Crystal	Symmetry	Case	Method	net spin moment [μB/atom]
FeMnLi2O4	No. 3	-1.5% biaxial strain in the (001) plane	PBEsol	0.00